First-principles data

crystal & space group & case & functional & remark & result & experiment \\
\hline
ZnGa2Se2S2 & C2, No. 5 & - & r2SCAN+rVV10 & - & bulk elastic modulus 50 GPa & - \\
Mn-Pd compound Mn3Pd & Pmmm, No. 47 & - & DFT-r2SCAN & - & maximum magnetic moment on an individual atom 3.96 μB; spontaneous magnetization 0.00 T; absolute spin polarisation at the Fermi level 0.00 %; E(lowest non-FM order) − E(FM) -231 meV per magnetic atom & - \\
NaLiSc2Hf4S12 & Cm, No. 8 & - & DFT-HSE06 & - & calculated direct band gap 2.46 eV; calculated band gap with SOC 1.77 eV & - \\
In23MoAs8Te24 & Cm & - & r2SCAN+rVV10 & the magnetic order is undecided & maximum magnetic moment on an individual atom 2.09 μB; spontaneous magnetization 0.02 T; E(lowest non-FM order) − E(FM) 0.0 meV per magnetic atom & - \\
PbZn26Te27 & F-43m & - & the study of doping limits (r2SCAN+rVV10, against HSE06's band edges) & - & p-type Fermi level limit above E_v -0.79 eV; n-type Fermi-level limit below E_C 1.30 eV & - \\
AgCrSe2 & R3m & - & r2SCAN+rVV10 & - & shear modulus 25 GPa; Young's modulus 68 GPa & - \\
Al3(NH)(NH2)N2 & P21, No. 4 & - & DFT-r2SCAN & - & shear modulus 47 GPa; Young's modulus 111 GPa & - \\
Co2HfSi & Fm-3m & - & DFT-r2SCAN & - & mass per unit volume 10.39 g/cm3; energy relative to competing phases 70 meV per atom; cohesive energy E_c 5.69 eV/atom; density of states at the Fermi energy 0.17 per eV per atom & - \\
sodium zirconium nitride NaZr2N3 & P63/mmc, No. 194 & anion: N & DFT-r2SCAN & - & ΔE_hydrolysis (to NH3) -1.48 eV per H₂O & - \\
CaMg(CO3)2 & P-4n2 & - & DFT-r2SCAN & - & mass per unit volume 2.53 g/cm3; energy relative to competing phases 66 meV per atom; cohesive energy E_c 5.87 eV/atom & CaMg(CO3)2 (dolomite, R-3): density 2.866 g/cm³ (299 K) \\
Cs2NaGdHF5 & Amm2, No. 38 & (111)-oriented surface & DFT-r2SCAN & - & surface energy σ 0.36 J m-2 & - \\
delafossite copper aluminum oxide & R-3m, No. 166 & (01-12)-oriented surface & DFT-r2SCAN & - & surface energy σ 1.09 J m-2 & - \\